compound, space group, case, functional, remark, result
gaseous Ni(OMe)2, -, name: dimethoxonickel, binary-encounter-Bethe (BEB) theory on G0W0 levels//ωB97X-D3(BJ), not checked against measurements, "kiz (Maxwellian, Te = 2 eV) 2.9e-16 m³/s; kiz (Maxwellian, Te = 3 eV) 2.3e-15 m³/s; kiz (Maxwellian, Te = 5 eV) 1.5e-14 m³/s; kiz (Maxwellian, Te = 10 eV) 8.3e-14 m³/s"
2H-MoSe2, P63/mmc, Sr on Mo's site, r2SCAN+rVV10, this charge state isn't settled, QTAIM charge of the Sr atom with the defect in the -1 charge state 1.27 e; QTAIM charge of the Sr atom with the defect in the -3 charge state 1.24 e
gaseous Hf(NH2)2, -, name: diamidohafnium, binary-encounter-Bethe (BEB) theory on G0W0 levels//ωB97X-D3(BJ), not checked against measurements; the spin-orbit correction may lower a closed shell slightly too much, total electron-impact ionization cross section at 8 eV 0.954 Å²; total electron-impact ionization cross section at 10 eV 2.01 Å²; total electron-impact ionization cross section at 12 eV 3.26 Å²; total electron-impact ionization cross section at 15 eV 4.98 Å²; total electron-impact ionization cross section at 20 eV 7.41 Å²; total electron-impact ionization cross section at 30 eV 10.2 Å²
outward H diffusion at NiAl(100) (Al-terminated), -, "10.6 H atoms per nm² adsorbed (7 per cell), weakest-bound atom only, from its most stable site no deeper than 2.15 Å to the most stable adsorption site, remaining H left on the surface, over-the-barrier only", rev-vdW-DF2 + harmonic transition-state theory, not checked against measurements, log₁₀ rate constant (s⁻¹) at 200 °C 12.2; log₁₀ rate constant (s⁻¹) at 300 °C 12.4; log₁₀ rate constant (s⁻¹) at 400 °C 12.6